Crystal & Symmetry & Case & Theory & Result \\
\hline
Au$_3$Ag$_2$ & C2/m & - & HSE & theoretical band gap 0.00 eV \\
Mg3Y6Cu2Ni & Cmmm & +1% biaxial strain in the (010) plane & GGA-PBEsol & volume 23.5 Å³/atom \\
WRuNi$_2$ & I4/mmm & - & GGA-PBEsol & phonon-limited resistivity at 300 K 34.9 μΩ cm \\
TiIrRhIn & I$\bar{4}$m2 & - & HSE & energy of formation -0.85 eV/atom \\
RbSnInBr$_5$Cl & P1 & - & HSE & bulk modulus 9 GPa \\
MgPt2Al & P4/mmm & - & GGA-PBEsol & density of states within about 0.2 eV of the Fermi level 0.275 states/eV per atom; mean Fermi velocity 7.266 10⁵ m/s; shear modulus (Hill average) 68.96 GPa; Young's modulus (Hill average) 180.7 GPa; elastic constant C11 254.1 GPa; elastic constant C12 92.26 GPa \\
BaSr$_2$ZrSn$_2$O$_9$ & P3m1 & - & mTASK & theoretical band gap 4.79 eV \\
Al$_3$AsSb$_2$ & I$\bar{4}$m2 & -3.6% (001) biaxial strain, out-of-plane dimension fixed & GGA-PBEsol & theoretical band gap 0.82 eV \\
La3SnO & Pm-3m & -0.8% biaxial strain in the (001) plane & OFR2 & density of states within about 0.2 eV of the Fermi level 0.932 states/eV per atom; energy relative to the unstrained cell 1.576 meV/atom; mean in-plane stress, positive in tension -1.292 GPa \\
LaMg$_6$Al$_2$ & P4/mmm & - & r²SCAN & density of states within about 0.2 eV of the Fermi level 0.341 states/eV per atom \\
MnZn$_3$Te$_4$ & P$\bar{4}$2m & - & GGA-PBEsol & elastic Debye temperature 204.8 K \\
CdCu$_2$O$_3$ & Pmmn & - & GGA-PBEsol & volume 11.7 Å³/atom \\